DFT results

At the PET-OMat-S (machine-learned potential) level, the neutral point defect V_Pt (site 4 of 5) in MoFePt14 (No. 123) (32 atoms per supercell, pure elements as reference) shows a formation energy E_f of 1.2 eV. According to optB88-vdW, the neutral point defect V_Si (next to 2 Co, 4 Ni and 3 Pt) in CoPt4Ni3Si4 (No. 6) (24 atoms per supercell, pure elements as reference) (remark: doubtful: it includes the strain energy of another functional's geometry) has a formation energy E_f of 2.2 eV. According to r2SCAN meta-GGA, the neutral point defect Zn_i in ordered Mg0.5Zn1.5LaAl2 (No. 115) (30 atoms per supercell, pure elements as reference) has a formation energy E_f of 1.5 eV. At the HSE06 hybrid DFT level, a neutral Mo-on-W antisite in WMo2S5Te (P3m1) (63-atom cell, from the pure elements) (remark: doubtful: it includes the strain energy of another functional's geometry) shows a formation energy E_f of -0.2 eV. According to r2SCAN+D3(BJ)-ATM, the neutral point defect V_Hf in a sheet of ordered Hf0.5Zr0.5S2 (24 atoms per supercell, pure elements as reference) (remark: doubtful: it includes the strain energy of another functional's geometry) has a formation energy E_f of 8.2 eV. According to DFT-LDA, the neutral point defect V_F (site 3 of 4) in InNH5OF4 (No. 2) (24 atoms per supercell, pure elements as reference) has a formation energy E_f of 5.3 eV. At the r2SCAN+rVV10 level, the neutral point defect V_Pb (site 1 of 8) in ordered PbS0.625Se0.375 (No. 6) (32 atoms per supercell, pure elements as reference) (remark: doubtful: it includes the strain energy of another functional's geometry) shows a formation energy E_f of 2.7 eV. At the optB86b-vdW level, the neutral point defect V_Te (site 1 of 6) in ordered BeHg0.5Zn1.5Te3 (No. 8) (36 atoms per supercell, pure elements as reference) (remark: doubtful: it includes the strain energy of another functional's geometry) shows a formation energy E_f of 3.0 eV.